| Compound | Symmetry | Case | Theory | Remark | Result |
|---|---|---|---|---|---|
| t-HfO2 (001) slab in vacuum (P42/nmc, 6 cation layers) | - | orientation given for a 3.6 × 3.6 × 5.2 Å bulk cell, each surface with 2 NH in place of 2 O per 25 Å² | r2SCAN+rVV10 | not checked against measurements; the bare film is only metastable; it may have no barrier to the lower form; only metastable | reaction energy ΔE per replacement of O with NH on the pristine film, consuming NH3 and releasing H2O (negative if favourable) 1.087 eV |
| a Si vacancy near the interface of SiO2 on 4H-SiC(1-100) | - | 1.9 Å into the 4H-SiC from interface 1, at a site bonded to 4 C | TASK | one site in one model; a metastable level in HSE06; the same calculation in HSE06 missed its lab check | -1/-2 trap level above the valence band edge of 4H-SiC 2.02 eV |
| initially bare α-MoO3(010), after replacing 0.8 O per nm² by S | - | reaction O(surface) + H2S(g) → S(surface) + H2O(g), cell area 1.29 nm² | HSE06//r2SCAN+rVV10 | not checked against measurements; the slab may be too thin | mean reaction energy between zero coverage and this coverage -0.06 eV |
| pristine monoclinic ZrO2(-111) | - | surface O atom (bonded to 3 Zr, and to Si of the adsorbate; 0.4 Å below the adsorbate-free surface's top heavy atom) beside intact adsorbed Si(OEt)4, areal coverage of 0.75 per square nanometer | r2SCAN ΔSCF on r2SCAN+rVV10 geometries | its lab check passed, but had no case like this | O 1s BE (vs. E_vac of the adsorbate-free surface, one-point calibration to experiment) 535.91 eV; XPS chemical shift of O 1s from the substrate component 0.76 eV; initial-state term of ΔE_B(O 1s) relative to the substrate line 0.19 eV; final-state contribution to the O 1s core-level shift relative to the substrate peak 0.57 eV |
| Ti5Si3 | P63/mcm | one C atom captured by the Ti monovacancy, lowest-energy Ti site, C coordinated by 5 Ti | r2SCAN meta-GGA | - | smallest ħω of the three localized C modes in a rigid host lattice 51 meV; C LVM energy (middle of 3 modes, fixed host) 65 meV; vibrational quantum hν of C in a rigid host (stiffest of three modes) 65 meV |
| gas-phase oxidative addition Ir(hfac)(CO)2 + HCl -> IrH(hfac)Cl(CO)2 (hfac = hexafluoroacetylacetonate) | - | hfac: hexafluoroacetylacetonate | transition-state theory with Eckart tunneling on r2SCAN-D4//ωB97X-D3(BJ) | the same calculation in ωB97M-V missed its lab check on rates; may be far slower at low pressure | log₁₀ of the second-order rate constant (cm³ molecule⁻¹ s⁻¹) in the infinite-pressure limit at 100 °C -21.5; log₁₀ of the second-order rate constant (cm³ molecule⁻¹ s⁻¹) in the infinite-pressure limit at 200 °C -19.7; log₁₀ of the second-order rate constant (cm³ molecule⁻¹ s⁻¹) in the infinite-pressure limit at 300 °C -18.6; log₁₀ of the second-order rate constant (cm³ molecule⁻¹ s⁻¹) in the infinite-pressure limit at 400 °C -17.7 |
| ZnO (space group P6_3mc) doped with 8.8×10²⁰ cm⁻³ of Ge replacing 2.08% of the Zn atoms | - | ordered neutral dopants, r2SCAN lattice parameters of the pristine host, site symmetry 3m, spin-orbit coupling neglected | HSE06 on r2SCAN geometries | this method missed its lab check | theoretical Δ(E_C − E_V) on doping for the host-like band edges -0.276 eV |
| free-standing (101)-cut membrane of rutile-structured GeO2 (P42/mnm) comprising 6 cationic layers | - | (2×1) surface cell, 2 extra O in peroxide form per face per 46 Å² | r2SCAN+rVV10 | not checked against measurements | average nearest-neighbour bond length in cation plane 1 counted inwards from the surface (mean of upper and lower faces) 1.827 Å; average nearest-neighbour bond length in cation plane 2 counted inwards from the surface (mean of upper and lower faces) 1.886 Å; average nearest-neighbour bond length in cation plane 3 counted inwards from the surface (mean of upper and lower faces) 1.887 Å |
| GaAs (F-43m) with Zr on 6.25% of the Ga sites (1.4×10²¹ cm⁻³) | - | periodic array of neutral dopants, at the undoped r2SCAN lattice, no spin-orbit coupling | TASK on r2SCAN geometries | not checked against measurements; one dopant per cell can't show mixed charge states | host-band free-carrier count per dopant 0.00 |
| amorphous In-Ga-Zn-O (In:Ga:Zn = 1:3:6) | - | Ga atom (neighbours O at 1.85, 1.87 and 1.88 Å; H at 1.64 Å; nearest metal Zn at 3.07 Å; 1.64 Å from the defect) at an O vacancy holding one H (charge +1; as H on metal; the missing O was bonded to 1 Ga and 3 Zn; nearest metals Ga at 1.8 Å, Zn at 2.0 Å, Zn at 2.3 Å, Zn at 2.8 Å and Ga at 3.4 Å) | r2SCAN meta-GGA | such values missed their lab check; a learned potential made the glass | ⁷¹Ga C_Q -12.1 MHz; quadrupolar asymmetry parameter η_Q 0.50 |
| amorphous In-Ga-Zn oxide (In:Ga:Zn = 1:1:4) | - | O atom (bonded to 2 In and 2 Zn; 3.86 Å from the defect) at interstitial H (charge +1; as a hydroxyl; nearest metals Zn at 2.4 Å, Ga at 2.4 Å, Zn at 2.6 Å, In at 2.7 Å and Ga at 3.3 Å) | LAK on r2SCAN geometries | such values missed their lab check; a learned potential made the glass; includes a lasting rearrangement of the glass | ¹⁷O NMR quadrupolar coupling parameter C_Q -1.55 MHz |
| (0001)-oriented β-Si3N4 with 6.0 NH2 and 6.0 NH surface species per nm² | - | band of the antisymmetric C-H stretch of CH3 bonded to C (4 modes per cell) at the reacting site after the step Ru(dmbd)(CO)3 → Ru(dmbd)(CO)2* + CO (dmbd = 2,3-dimethylbutadiene), simulation cell of 1.5 nm² | r2SCAN+rVV10 | the product may have lower forms | average length of the bonds undergoing the stretching vibration 1.093 Å; Cartesian harmonic force constant k coupling the two atoms along their bond 29.8 eV/Å² |
| splitting of surface-bound SiH2I2 into adsorbed SiHI2 and one hydrogen adatom on the silicon-terminated (10-12) face of TaSi2 precovered with 17.7 tantalum atoms per square nanometer | - | A = 1.53 nm² | r2SCAN+rVV10//rev-vdW-DF2 | the same calculation in rev-vdW-DF2 missed its lab check on clean surfaces' barriers; the layer has a lower arrangement that the search missed; the surface itself rearranges; only an estimate, as no saddle converged; a reactant or product has no intact minimum | transition-state level on the energy profile, with the gas-phase reactant as zero -1.07 eV |
| bare GaP(110) | - | etch step (*P)2(*PH)GaCl → the surface without it + GaCl(g) (GaCl leaving; once the site has reacted with 1 HCl), 1.25 nm² cell | r2SCAN+rVV10 | not checked against measurements | energy change of reaction through to fully separated products 3.31 eV; desorption energy of the product molecule 1.30 eV |
| cubic Y2O3 | - | yttrium vacancy, Y site with 6 O ligands, mean bond length 2.28 Å, net spin moment 0 μB when the charge is -1 and 1 μB when it is -2, metastable geometry at charge -1 | HSE06 + one-dimensional multiphonon theory | one charge is never the lowest (negative U); a lower electronic state was found; one charge would lose its carrier to a band; the host also self-traps holes; other routes probably dominate; such values missed their lab check badly, and real capture can be far faster | σ_p (direct multiphonon, 300 K, q = -2) 3e-17 cm²; σ_p (direct multiphonon, 150 K, q = -2) 5.5e-20 cm²; σ_p (direct multiphonon, 450 K, q = -2) 2.9e-16 cm²; direct multiphonon rate coefficient for hole capture at T = 300 K into the defect with initial charge q = -2 2e-10 cm³/s; apparent activation energy E_σ for hole capture at charge -2, from the cross-section near 300 K 0.18 eV |
| RhHF5* + H* → RhF5* + H2* on Rh(111) | - | - | harmonic transition-state theory on rev-vdW-DF2 | this method missed its lab check on barriers; the path's real top is probably higher; probably too high; only an estimate, as no saddle converged | log10 of the forward rate constant in site⁻¹ s⁻¹ at 200 °C and unit coverages 12.6; log10 of the forward rate constant in site⁻¹ s⁻¹ at 300 °C and unit coverages 13.1; log10 of the forward rate constant in site⁻¹ s⁻¹ at 400 °C and unit coverages 13.1; common logarithm of the rate constant of the back reaction in s⁻¹ per site, at 300 °C and unit coverages 9.2 |
| Pd(111) (clean surface) | - | O atom (in C5MoO5; bonded to C; O-C 1.16 Å; one of 3 alike) of reacted Mo(CO)6 (split into C5MoO5 (on Pd) and CO (on Pd)), areal coverage of 0.95 per square nanometer | r2SCAN+rVV10 | other products may be lower | z − z(top heavy atom of the adsorbate-free surface) 2.9 Å |
| Ag monomer on Al(100) | - | - | r2SCAN+rVV10 | - | energy change for site exchange with a surface atom 0.338 eV |
| wurtzite AlN | P63mc | B on Al's site next to a vacancy of N, net spin 1 μB at charge +2 and 0 μB at charge +1 | r2SCAN meta-GGA | such barriers missed their lab check, and real ones can be far lower | classical barrier for electron capture at charge state +2 (configuration-coordinate diagram) 2.13 eV; ΔE_b for e⁻ capture (Marcus), initial charge state +2 1.92 eV; classical barrier for hole capture at charge state +1 (configuration-coordinate diagram) 0.00 eV; Marcus barrier height for hole trapping at the defect with charge +1 0.01 eV |
| In-site-doped In2O3 (Ia-3) with [B]/([B] + [In]) = 3.12% (9.5×10²⁰ cm⁻³) | - | periodic neutral impurity centers of point group 1, first coordination shell of 6 O, pristine r2SCAN lattice vectors, non-SOC calculation | HSE06 on r2SCAN geometries | not checked against measurements | theoretical E_C − E_V of the undoped host 2.587 eV |
| diamond (C) | - | interstitial nitrogen, overall spin moment 0 μB when the defect charge is +1, 1 μB when it is 0 | DD-r2SCAN | such values missed their lab check | FWHM at 0 K of the luminescence from electron capture by a centre of charge +1 0.27 eV; PL FWHM (0 K, hole capture, initial charge 0) 0.22 eV |
| V2N | P-31m | palladium incorporated on the vanadium sublattice | r2SCAN meta-GGA | not checked against measurements | dissolution energy of Pd with elemental bulk Pd and V as reference states 3.02 eV |
| CoSi2 | Fm-3m | vacancy-mediated migration of iridium, begun from Ir on an Si site and an Si vacancy, lowest pair configuration with Ir relocated to an Co site | r2SCAN meta-GGA | - | Bader charge on Ir in the most stable configuration -2.18 e; magnetic moment of Ir in the lowest-energy state 0 μ_B; ground-state relaxation volume -2.0 Å^3; d_min(Ir-Si) in the lowest-energy configuration 2.36 Å; d_min(Ir-Co) in the lowest-energy configuration 2.64 Å |
| amorphous In-Ga-Zn-O (In:Ga:Zn = 2:3:1) | - | O atom (neighbours Ga at 1.81 Å (which has 3 O), Zn at 1.95 Å (4 O), In at 2.14 Å (5 O); 1.96 Å from the defect) at an O vacancy holding one H (charge +1; as H on metal; the missing O was bonded to 1 In, 2 Ga and 1 Zn; nearest metals Ga at 1.8 Å, Zn at 2.2 Å, In at 2.4 Å, Ga at 3.1 Å and Zn at 3.5 Å) | r2SCAN ΔSCF | not checked against measurements; a learned potential made the glass; includes a lasting rearrangement of the glass; without the cell's charged background, about 0.2 eV higher per unit of positive charge | O 1s core-level binding energy shift relative to the O average in the defect-free film -0.21 eV |